Simulation summary

optB86b-vdW predicts that monolayer HfSe2 on a polar monolayer of CuInP2Se6 (√3×√3 on 1×1 cells, rotated by 30°, the polar layer strained to fit, as the polar layer's dipole switches from away from HfSe2 to toward it) (remark: not checked against measurements; sensitive to the choice of valence shells) has a (E_final − E_initial)/A of -0.55 meV/Å².
r²SCAN+rVV10 gives monolayer H-WTe2 on a polar α-In2Se3-type Ga2S3 monolayer (1×1 on 1×1 cells, the polar layer strained to fit, as the polar layer's dipole switches from away from H-WTe2 to toward it) (remark: not checked against measurements) a (E_final − E_initial)/A of 1.34 meV/Å², a change in electrostatic potential difference (top vacuum minus bottom vacuum) of 3.075 V, a change in the valence band offset (H-WTe2's edge minus the polar layer's) of -1.461 eV, a change in the conduction band offset (H-WTe2's edge minus the polar layer's) of -1.376 eV and a change in the mean electrostatic potential at H-WTe2's atoms relative to the polar layer's of 1.448 V.
rev-vdW-DF2 predicts that monolayer AlS in the GaSe structure on polar monolayer α-In2Se3 (2×2 on √3×√3 cells, rotated by 30°, the polar layer strained to fit, as the polar layer's dipole switches from away from GaSe-type AlS to toward it) (remark: not checked against measurements; sensitive to the choice of valence shells) has a (E_final − E_initial)/A of 0.58 meV/Å².